Simulation summary

Crystal	Space group	Case	Method	Remark	Result
gaseous CrCp(NH2)⁻	-	sextet, anion of: amido(cyclopentadienyl)chromium	ωB97X-D3(BJ)	-	net Hirshfeld charge on the Cr atom 0.10 e; Hirshfeld charge on the Cp ligand -0.63 e; net charge on the amido ligand from Hirshfeld population analysis -0.47 e; Hirshfeld spin population on the Cr atom 4.61; integrated spin density on the cyclopentadienyl moiety (Hirshfeld partitioning) 0.27; Hirshfeld spin on NH2 0.12
gas-phase ligand exchange NbCp(CO)4 + AlH3 → NbH(CO)4 + AlH2Cp	-	-	transition-state theory with Eckart tunneling on ωB97M-V//ωB97X-D3(BJ)	not checked against measurements; in ωB97M-V at 300 °C it's limited by the products' separation, so only an upper bound	base-10 logarithm of the high-pressure-limit probability of reaction per collision at 100 °C -30.4; base-10 logarithm of the high-pressure-limit probability of reaction per collision at 200 °C -23.4; base-10 logarithm of the high-pressure-limit probability of reaction per collision at 300 °C -18.9; base-10 logarithm of the high-pressure-limit probability of reaction per collision at 400 °C -15.7
hafnium zirconate	Pc	complex formed by a W dopant on a Hf site and an Al dopant on a Hf site (WHf–AlHf), polar orthorhombic phase, Hf and Zr in alternate (001) planes, charge -1, spin 1, about C1 symmetry, nucleus: Zr with 7 O at 2.02 to 2.34 Å, 3.41 Å from the atom with the most spin	r2SCAN on HSE06 geometries	not checked against measurements	⁹¹Zr nuclear quadrupole coupling constant (NQCC) -28.9 MHz
FE Hf0.5Zr0.5O2(111) (Pca2_1) between (111)-oriented rhodium plates with no voltage across them	-	6 cation planes thick, ordered alloy, fcc Rh strained to fit the film, abrupt single-domain model, polarization counted from cubic fluorite, with 1/2 O removed and 1/2 F added for each outermost cation at its top interface, polarized away from the top interface, planes counted from the interface that the polarization points away from	r2SCAN+rVV10	not checked against measurements	out-of-plane polar cation–anion displacement δ_z in cation plane 2 0.18 Å; out-of-plane polar cation–anion displacement δ_z in cation plane 3 0.19 Å; out-of-plane polar cation–anion displacement δ_z in cation plane 4 0.19 Å; out-of-plane polar cation–anion displacement δ_z in cation plane 5 0.18 Å; out-of-plane polar cation–anion displacement δ_z in cation plane 6 0.24 Å
homogeneous gas reaction in which AlH(CH3)2 and BBr3 swap ligands to yield AlH(CH3)Br and BBr2CH3	-	-	PW6B95-D3(BJ)//ωB97X-D3(BJ)	not checked against measurements	heat of reaction ΔH at 298 K -118.3 kJ/mol
scandium trialuminide	Pm-3m	Re randomly substituted for Al, 12.0 per 100 lattice sites, or 16% of the Al sites	DFT-PBEsol	-	typical Re–Re nearest-neighbor distance 2.70 Å; typical nearest-neighbor distance from Re to Sc 2.82 Å; typical nearest-neighbor distance from Re to Al 2.73 Å; typical Sc–Sc nearest-neighbor distance 4.00 Å; typical nearest-neighbor distance from Sc to Al 2.81 Å; typical Al–Al nearest-neighbor distance 2.76 Å
monoclinic P21/c ZrO2 with 6.25% La substitution on the cation sublattice and, on the O sublattice, 1.56% charge-compensating plus 3.12% uncompensated vacancies	-	stress-free, one quasi-random Zr30La2O61 cell	DFT (LDA)	not checked against measurements	ΔE vs. Pca2_1 -9.2 meV per formula unit
slab model of the monoclinic ZrO2 (-111) surface (P21/c, free-standing, 6 cation layers)	-	bare, doped with 2 La for Zr and 1 O vacancy per 44 Å² cell, dopants in the second cation layer	one-shot HSE06 on r2SCAN+rVV10 orbitals and geometries	not checked against measurements; includes a move of the O vacancy to the surface; the k-mesh can miss a band edge	ionization energy of the surface near the dopants 7.57 eV; E_vac − E_CBM at the far surface 2.41 eV; computed E_gap (counting any surface states) 5.18 eV
gaseous TaF5(OMe2)	-	name: (dimethyl ether)pentafluorotantalum	binary-encounter-Bethe (BEB) theory on G0W0 levels//ωB97X-D3(BJ)	not checked against measurements	σ_ion (total, electron impact, 200 eV) 15.0 Å²; σ_ion (total, electron impact, 500 eV) 9.63 Å²; σ_ion (total, electron impact, 1000 eV) 6.07 Å²
C dangling bond back-bonded to three Si atoms near the interface of SiO2 on the polar faces of 4H-SiC (model 2)	-	0.8 Å into the 4H-SiC from interface 2, the C face, (000-1), of 4H-SiC against SiO2, total charge 0, reaction: C• + H2 → C-H + H	HISS	one path at one site in one model; the same calculation in HSE06 missed its lab check	energy of the transition state with respect to the neutral dangling bond plus free H2 0.95 eV; energy of the final state with respect to the neutral dangling bond plus free H2 0.71 eV; reaction energy from isolated reactants to isolated products 0.07 eV
pristine (111) facet of Al	-	ordered monolayer of the phosphonic acid C12H27O3P (R-PO(OH)2 → RPO3H* + ½ H2, R = dodecyl), 3.63 molecules per nm², 1 per cell	optB88-vdW on rev-vdW-DF2 geometries	this kind of calculation missed its lab check; such changes were mostly too negative; noisy by about 0.05 eV; a thicker slab binds a little more weakly	WF shift vs. uncoated substrate -1.66 eV
lead zirconate titanate 50/50	R3m	Co dopant on a Ti site (CoTi)	hybrid DFT (HSE06)	this method missed its lab check on levels	zero-phonon line energy E_ZPL for capture of an electron by the defect with charge -1 2.54 eV; d_FC (electron capture, initial charge state -1) 1.07 eV; average vibrational quantum for electron capture by a centre of charge -1 71 meV; classical barrier height E_b for radiationless electron capture at defect charge -1 0.50 eV; vertical emission energy for radiative electron capture by the -1 state 1.47 eV; photoluminescence linewidth at 300 K for recombination of a conduction-band electron with the defect in charge state -1 0.69 eV
aluminium nitride	-	Pt dopant on an Al site (PtAl), charge +1, 2 unpaired electrons, no free-carrier scattering, averaged over directions	HSE06 (partly with r2SCAN force constants) + T-matrix and Boltzmann transport	the same calculation in r2SCAN missed its lab check on dopants that give free carriers; the defect's scattering is probably a little low; leaves out scattering by the defect's spin or reorientation	threshold defect concentration (10% decrease in lattice thermal conductivity κ_lat, 300 K) 1.5e+18 cm^-3; threshold defect concentration (50% decrease in lattice thermal conductivity κ_lat, 300 K) 3.5e+19 cm^-3
the gas-phase ligand exchange Ni(CH2CHCH2)Cp + BCl3 → NiCpCl + BCl2CH2CHCH2	-	-	PW6B95-D3(BJ)//ωB97X-D3(BJ)	not checked against measurements	activation enthalpy ΔH‡ at 298 K for the triplet pathway from isolated reactants 65.3 kJ/mol
hydroxylated HfO2(001) of the monoclinic phase, with 7.6 bridging OH groups per nm²	-	reaction O-H* + O-Mg(C5H5)* → (O)2Mg* + CpH (later ligand exchange; following O-H* + MgCp2 → O-Mg(C5H5)* + CpH; the grafted Mg is bonded to two O and one OH of the surface), 1.06 nm² cell	HSE06-D3(BJ)//r2SCAN+rVV10	not checked against measurements	reaction energy ΔE with the products at infinite separation 2.55 eV; reaction energy to separated products at the most favourable site found 1.62 eV; energy change to the adsorbed products, before desorption 1.18 eV; ΔE_des (gaseous product) 1.38 eV
the reaction Ru(acac)2(CO)2(g) + 5 O2(g) → Ru(s) + 4 CO2(g) + 8 CO(g) + 7 H2(g)	-	acac: acetylacetonate	optB88-vdW//rev-vdW-DF2	this method missed its lab check, putting depositions too far uphill	ΔE_elec of reaction -9.09 eV; Δ_rG at 200 °C, p_i = 1 bar for every gas -19.42 eV; Δ_rG at 300 °C, p_i = 1 bar for every gas -21.20 eV; Δ_rG at 400 °C, p_i = 1 bar for every gas -22.99 eV
bare tetragonal SrTiO3(001), TiO2-ended	-	ordered monolayer of the carboxylic acid C11H5F17O2 (R-COOH → RCOO* + H*, R = 1H,1H,2H,2H-perfluorodecyl, H* on a surface anion)	BEEF-vdW on rev-vdW-DF2 geometries	this kind of calculation missed its lab check	packing density with the lowest energy per molecule among 1.65, 2.2 and 3.3 3.30 molecules/nm²
hydroxylated α-cristobalite SiO2(101) (single silanols, 4.9 OH/nm²)	-	surface O atom (bonded to Si, and to Cu of the adsorbate; 0.2 Å below the adsorbate-free surface's top heavy atom) beside the adsorbed product of the step O-H* + Cu(acac)2 → O-Cu(acac)* + Hacac, coverage 0.61 per nm²	PBEsol ΔSCF on r2SCAN+rVV10 geometries	its lab check passed, but had no case like this; the product may have lower forms	binding energy E_b of the oxygen 1s level with respect to the vacuum level of the surface without adsorbates (calibrated to one measured line) 536.12 eV; O 1s relative binding energy (substrate line set to zero) -1.82 eV
initially bare monoclinic ZrO2(-111), then modified (O replaced by 2 Cl: 5.3 per nm²)	-	recoil ejection of ZrCl3 from the surface, kick along the outward normal to the group ZrCl3 as a whole, which has 3 Zr-Cl bonds to the surface and whose Zr lies 1.59 Å below the highest atom, 1.33 nm² cell at 0 K, one trajectory after a recoil of 2.031 eV, the departing fragment being the kicked atoms with any ligands that hung on them, less any that have broken away	r2SCAN molecular dynamics	may be off, as the trajectory didn't conserve energy well	sphere-integrated spin magnetization of the escaping fragment at 38.04 fs 0.00 μB; sphere-integrated spin magnetization of the escaping fragment at 98.04 fs 0.00 μB; sphere-integrated spin magnetization of the escaping fragment at 257.04 fs 0.00 μB; sphere-integrated spin magnetization of the escaping fragment at 410.03 fs 0.00 μB
(OH + H)/GaN(10-10) (one Ga-OH bond per top Ga, one N-H bond per top N)	-	Si atom (in C3H9Si; bonded to 3 C, and to O of the surface) of reacted SiMe3Cl (split into C3H10OSi (with OH from the slab, with no bond to the surface) and Cl (on Ga)), coverage 1.01 per nm²	r2SCAN ΔSCF on r2SCAN+rVV10 geometries	not checked against measurements; other products may be lower	core-level shift (CLS) of Si 2p3/2 relative to the Si atom with 3 C and one Cl as nearest neighbors in the free Me3SiCl molecule -1.61 eV; initial-state contribution to the Si 2p3/2 core-level binding-energy shift relative to Si bonded to 3 C and Cl in gaseous SiMe3Cl -0.78 eV; screening part of the silicon 2p3/2 chemical shift, ref. Si bound to 3 C and Cl in gaseous TMCS -0.83 eV
extra Sr atom in amorphous sp²-bonded BN	-	mean over cells' lowest sites	HSE06 on r2SCAN geometries	not checked against measurements; the glass is a bond-switching model; a charge between them is left out, as it didn't stay on the guest	(2+/0) transition level above the valence band 2.03 eV
amorphous Hf2Si2O5N2	-	reaction Si-N + HCl → Si-Cl + H-N of one molecule with one Si-N bond, at one 1.75 Å bond picked for a low transition state, with the attacked Si bonded to 2 O and 2 N, and the leaving N to 3 Si at angles of 110° and 120° to the bond	rev-vdW-DF2 on r2SCAN+rVV10 geometries	not checked against measurements; a learned potential made the glass; other bonds change too; the search is unsure in glasses with a metal	ΔE(free molecule + empty glass → pre-reaction complex) 1.02 eV
elemental silicon	-	complex formed by a N interstitial and As on a lattice site (N_i–As_Si), net spin 0 μB at charge +2 and 1 μB at charge +1	DD-r2SCAN + one-dimensional multiphonon theory with HSE06 coupling	one charge is never the lowest (negative U); the pair isn't bound at some charges; such values missed their lab check badly, and real capture can be far faster	direct non-radiative multiphonon capture cross-section for holes at 300 K, defect initially in charge state +1 8.7e-17 cm²
4H-carborundum	-	complex formed by a F interstitial and a vanadium dopant on a Si site, 4H polytype, charge -2, spin 1, on the hexagonal site of Si, about Cs symmetry, nucleus: V with 1 F at 1.92 Å and 4 C at 2.03 to 2.09 Å, part of the defect and with the most spin	hybrid DFT (HSE06)	transition-metal guests' couplings missed their lab check; the orbital term is left out, and may be large	weakest principal component of the vanadium-51 hyperfine coupling -59.8 MHz; principal ⁵¹V hyperfine coupling constant of intermediate magnitude -82.0 MHz; A(⁵¹V) principal value (largest in magnitude) -85.4 MHz; core-polarization contribution to the isotropic ⁵¹V hyperfine coupling constant -233 MHz